DFT results

DFT (PBEsol) run on Al₄As₄GaP (Cm) finished: lowest zone-center optical phonon frequency (negative if imaginary) = 67.88 1/cm
rVV10 run on CaThI6 (C2/m) finished: lowest zone-center optical phonon frequency (negative if imaginary) = 26.41 1/cm
DFT (PBEsol) run on NiAuSnSb (P3m1) finished: lowest zone-center optical phonon frequency (negative if imaginary) = 78.15 1/cm
EAM (force field) run on Co₂FeNi₂ (I4mm) finished: lowest zone-center optical phonon frequency (negative if imaginary) = 124.6 1/cm
DFT (PBEsol) run on Sb2Te3 (Fdd2) finished: lowest zone-center optical phonon frequency (negative if imaginary) = 39.80 1/cm
PET-OMAD-S (machine-learned potential) run on GaSbSr (Pnma) finished: lowest zone-center optical phonon frequency (negative if imaginary) = 30.12 1/cm
MACE-MPA-0 (machine-learned potential) run on AgMgZr (P4/nmm) finished: lowest zone-center optical phonon frequency (negative if imaginary) = 66.67 1/cm
Stillinger-Weber (force field) run on Cd₃SSe₄Zn₂ (R3m) finished: lowest zone-center optical phonon frequency (negative if imaginary) = 42.00 1/cm